DFT results

We ran r2SCAN on Si12C11(1 0 0) surface (C222, No. 21) and found that its surface formation energy is 2.22 J/m².